First-principles data

manganese atom replacing tungsten in a free-standing 2H-WSe₂ monolayer / HSE (remark: such sites, shapes and spins missed their lab check) / shortest Mn–Se bond length, charge state +1 2.48 Å / net Bader charge of Mn in the +1 charge state 0.96 e / shortest Mn–Se bond length, charge state 0 2.47 Å / net Bader charge of Mn in the 0 charge state 1.04 e / shortest Mn–Se bond length, charge state -1 2.46 Å / net Bader charge of Mn in the -1 charge state 1.06 e
manganese atom replacing molybdenum in a free-standing 2H-MoSe₂ monolayer / HSE (remark: such sites, shapes and spins missed their lab check) / shortest Mn–Se bond length, charge state +1 2.48 Å / net Bader charge of Mn in the +1 charge state 0.96 e / shortest Mn–Se bond length, charge state 0 2.45 Å / net Bader charge of Mn in the 0 charge state 0.98 e / shortest Mn–Se bond length, charge state -1 2.45 Å / net Bader charge of Mn in the -1 charge state 1.01 e